Computed values

Nb$_{4}$TiBa$_{3}$O$_{15}$ (Pc), wavelength: 1064
functional: crystal optics for second-harmonic generation (r2SCAN's bands, shifted to HSE06's gap)
birefringent walk-off at the best phase-matching orientation for a 1064 nm pump: 2.2 degrees
optical anisotropy Δn (1064 nm): 0.087
shortest wavelength generated by phase-matched frequency doubling: 445 nm